First-principles data

Task: estimate the r2SCAN meta-GGA result for tetragonal yttrium scandium selenide (YScSe4) (P4mm, no. 99).
Answer: r2SCAN plasma frequency anisotropy ωp,max − ωp,min 6.31 eV